DFT results

| Formula | System | Functional | Remark | Segregation energy from its most stable site in bulk Rh (negative if bound) (most stable site) [eV] |
|---|---|---|---|---|
| H at the Σ9 (114)[1-10] symmetric tilt boundary in face-centred cubic Rh | 0.82 at/nm² of solute | PBEsol | the same calculation in r2SCAN missed its lab check | -0.20 |